Within DFT-r2SCAN, Ti4IrPtB2 (I4/mcm) is found to have a crystallographic density Dx of 9.48 g cm⁻³, an atomisation energy per atom of 6.32 eV per atom and a total DOS at the Fermi energy of 0.429 per eV per atom.